First-principles data

formula; space group; case; method; remark; result; experimental value
GaNbO4; Pnc2, #30; (010) surface plane, 7.0 Å slab; optPBE-vdW; doubtful: it includes the strain energy of another functional's geometry; surface energy γ 1.82 J m⁻²; -
HfTiBi; Pnma, #62; -; DFT-PBEsol; -; volume per atom 20.8 Å³/atom; -
MoRu7; P-6m2, #187; (11-20) surface plane, 6.8 Å slab; MVS; -; work function Φ 4.33 eV; -
Ta2WSnS8; P1, #1; point defect N_{S} (site 4 of 8), substitution level 1/16; DFT-HSE06; doubtful: it includes the strain energy of another functional's geometry; substitution energy 0.59 eV; -
SnGeSi5C; I-4, #82; -; PBE0; -; calculated band gap Eg 1.68 eV; -
AgInTe2; I-42d, #122; point defect Cd_{Ag}, substitution level 1/8; SOGGA; -; substitution energy 0.23 eV; -
CuFeSe2; P-42m, #111; point defect Mg_{Cu} (6-fold site), substitution level 1/8; N12; doubtful; "net magnetic moment of the simulation cell (spin only) 0.001 Bohr magnetons; highest spin moment of any atom 2.902 Bohr magnetons"; -
zinc-blende AlAs; F-43m; (110) surface, 8.0 Å film; DFT-PBEsol; -; IP 5.40 eV; AlAs (F-43m): ionisation energy = 6 eV
GeS2O8; C2/m, #12; point defect P_{O} (site 2 of 3), substitution level 1/24; rVV10; -; "net magnetic moment of the simulation cell (spin only) 1 Bohr magnetons; highest spin moment of any atom 0.327 Bohr magnetons"; -
Pd2Au8Ag; C2/m, #12; -; DFT-r2SCAN; -; E_f -0.09 eV/atom; -
Ca2Pd3; P4/mbm, #127; (100) surface plane, 14.0 Å slab; DFT-r2SCAN; -; surface energy γ 0.92 J m⁻²; -
NbFeSe2; P21/c, #14; freestanding sheet, 2-layer; HSE06+D3(BJ); -; work function Φ 4.74 eV; -
Cu5Zn6; Immm, #71; -; DFT-PBEsol; -; wavenumber of the lowest-lying optical phonon at the Brillouin zone centre (negative if imaginary) 51.18 cm^-1; -
LaRh2Si2N; I4/mmm, #139; (100) surface plane, 8.0 Å slab; SOGGA; -; density of states N(E) averaged over approximately EF ± 0.2 eV 0.467 states/eV per atom; -
LiNbTe2; P63/mmc, #194; neutral point defect Te_{Li}, 32 atoms/cell; DFT-PBEsol; doubtful: the moment doesn't fit the electron count, so bands are partly filled on this k-mesh; "net magnetic moment of the simulation cell (spin only) 0.895 Bohr magnetons; highest spin moment of any atom 0.232 Bohr magnetons"; -
VMoRu; P4/nmm, #129; (100) surface plane, 6.0 Å slab; HSEsol; -; calculated band gap Eg 0.00 eV; -
TaPt; P4/nmm, #129; (110) surface plane, 9.4 Å slab; r2SCAN+D3(BJ); -; surface energy γ 2.66 J m⁻²; -
Y4Ru3Ni; I4/mmm, #139; (100) surface plane, 4.7 Å slab; PET-OMat-S (machine-learned potential); -; surface energy γ 1.18 J m⁻²; -
Mg2Tl; P-62m, #189; -; HSEsol; -; calculated band gap Eg 0.00 eV; -
HfPd5In4; P4/mmm, #123; -; HISS; -; density of states N(E) averaged over approximately EF ± 0.2 eV 0.255 states/eV per atom; -
CoAl3; P-3m1, #164; neutral point defect V_{Al} (3-fold site), 36 atoms/cell; DFT-PBEsol; -; "density of states N(E) averaged over approximately EF ± 0.4 eV 0.605 states/eV per atom; degree of spin polarisation around EF -15.96 %; net magnetic moment of the simulation cell (spin only) 4.255 Bohr magnetons; highest spin moment of any atom 0.793 Bohr magnetons"; -
Pd9NiIn2; P4/mmm, #123; point defect Ag_{Pd} (site 3 of 4), substitution level 1/18; DFT-PBEsol; -; density of states N(E) averaged over approximately EF ± 0.4 eV 1.019 states/eV per atom; -
Pd3AuBi6Sb2; R-3, #148; (0001) surface plane, 11.9 Å slab; SevenNet-0 (machine-learned potential); -; surface energy γ 0.40 J m⁻²; -
Zr2VS4Te2; -; point defect Cl_{Te} (next to 2 V and 1 Zr) in a sheet, substitution level 1/6; DFT-r2SCAN; doubtful; substitution energy -2.07 eV; -
PtPbBi6I12; R-3, #148; point defect Se_{I} (2-fold site), substitution level 1/24; r2SCAN+D3(BJ); doubtful; substitution energy 0.86 eV; -
MgVO2; C2/m; neutral V vacancy, 32-atom cell; DFT-r2SCAN; -; "mean outward relaxation of the nearest neighbours around the defect 0.090 Å; largest displacement of a host atom 0.122 Å"; -
TaNbC; P3m1, #156; substitutional vanadium on the niobium site, 25% V-doped; DFT-r2SCAN; -; density of states N(E) averaged over approximately EF ± 0.4 eV 0.340 states/eV per atom; -
VSn2Se6; R-3, #148; freestanding sheet, 2-layer; r2SCAN+D3(BJ); "not the ground state; doubtful"; calculated band gap Eg 0.00 eV; -
TiO2-II; Pbcn; Re substituting for Ti, 1 in 8; r2SCAN+rVV10; -; calculated highest occupied to lowest unoccupied eigenvalue gap 0.824 eV; -
SrZrCu10; Pmmm, #47; -; r2SCAN+rVV10; -; density of states N(E) averaged over approximately EF ± 0.4 eV 0.520 states/eV per atom; -
Ta3MoS6Se2; Imm2; N substituting for S (site 2 of 3), 1 in 12; r2SCAN+D3(BJ); -; "cell length a 3.299 Å; b 24.53 Å; lattice parameter c 5.741 Å; avg. dopant–NN distance (3 neighbors) 2.019 Å; volume change per atom -0.975 %"; -
Sb2SSeTe; P1; neutral Se vacancy (site 1 of 3), 30-atom cell, from the pure elements; rev-vdW-DF2; doubtful: it includes the strain energy of another functional's geometry; ΔEf 1.49 eV; -